Calculated properties

monoclinic CoVS3 (100) (space group P21/m) (film 11.6 angstroms in thickness) was studied in hybrid DFT (HSE06), where its density of states within about 0.2 eV of the Fermi level equals 0.276 states/eV per atom.
monoclinic IrAsTe (100) (space group P21/c) (film 12.4 angstroms in thickness) was studied in HISS+SOC, where its calculated band gap equals 1.2 eV.
Within DFT (r2SCAN), CrSi2-type TaGe2 is found to have a formation energy of -0.2 eV/atom.
tetragonal RhCo4Ga5 (space group P4/mmm) was studied in PET-OMat-S (machine-learned potential), where its volume equals 12 Å³/atom.
Within hybrid DFT (HSE06), rhombohedral Y4Ag2InGa (11-20) (space group R-3m) (film 7.7 angstroms in thickness) (remark: doubtful: it includes the strain energy of another functional's geometry) is found to have a surface energy of 1.1 J/m2.
Within DFT (r2SCAN), orthorhombic Cu2SiS2Se (010) (space group Imm2) (film 16.5 angstroms in thickness) is found to have an ionization energy of 4.7 eV.
Within DFT (LDA), a neutral Mg antisite on the Ag site (MgAg) in rhombohedral Mg4RhPd2Ag (space group R-3m) (32-atom host supercell, chemical potentials taken from the elemental phases) (remark: doubtful: it includes the strain energy of another functional's geometry) is found to have a formation energy of 0.4 eV.
monoclinic Zr2Pt2Ga (010) (space group C2/c) (film 11.2 angstroms in thickness) was studied in HSE12, where its calculated band gap equals 0.0 eV.
orthorhombic MoRhP (space group Pnma) was studied in r²SCAN+rVV10, where its volume equals 13 Å³/atom.
tetragonal Al2GeSe (space group I-42d) was studied in PET-OMAD-S+D3(BJ) (machine-learned potential), where its elastic constant C44 equals 35.81 GPa, its Poisson's ratio (Hill average) equals 0.302, its longitudinal speed of sound in a polycrystal equals 5.167 km/s, its transverse speed of sound in a polycrystal equals 2.752 km/s and its elastic Debye temperature equals 322.0 K.
trigonal Mg2ScPd2 (space group P-3m1) was studied in BLYP (remark: doubtful: it includes the strain energy of another functional's geometry), where its formation energy equals -0.7 eV/atom.
A nanosheet of monoclinic CoSeBr (space group C2/m) (2 monolayers) was studied in DFT (LDA), where its ionization energy equals 5.2 eV.